Simulation summary

CuAl2SbSe2 in I-4m2 was studied in DFT-r2SCAN, where its hole mass (harmonic mean over directions) equals 0.312 m_e. Within r2SCAN+rVV10, C2Cl4N3P in Cmcm (-3% axial strain along [001] at fixed cross-section) is found to have a hole mass (harmonic mean over directions) of 1.789 m_e, an energy relative to the unstrained cell of 2.347 meV/atom and a uniaxial stress, positive in tension of -1.490 GPa. Li2UF8 in I4/mmm was studied in DFT-r2SCAN, where its hole mass (harmonic mean over directions) equals 2.811 m_e. C5FeO5 in C2/c (at p = 6 GPa) was studied in r2SCAN+D3(BJ) (remark: doubtful), where its hole mass (harmonic mean over directions) equals 5.464 m_e. Within DFT-PBEsol, MgAuCl3 in R-3 (remark: doubtful) is found to have a hole mass (harmonic mean over directions) of 7.549 m_e. Within DFT-r2SCAN, Ba2LaTaO6 in C2/m (+0.5% axial strain in the [100] direction) (remark: doubtful) is found to have a hole mass (harmonic mean over directions) of 1.706 m_e. Ge2S3 in Pnma was studied in r2SCAN+rVV10, where its hole mass (harmonic mean over directions) equals 0.607 m_e. C4H12F4O2S2Pb2 in P-1 (at p = 4.5 GPa) was studied in rVV10, where its hole mass (harmonic mean over directions) equals 4.701 m_e.